Formula & Space group & Functional & Remark & Density of states within about 0.4 eV of the Fermi level [states/eV per atom] & Spin polarisation near the Fermi level [%] \\
\hline
Ti3VO8 & C2/m, monoclinic & DFT-LDA & doubtful & 0.302 & 70.93 \\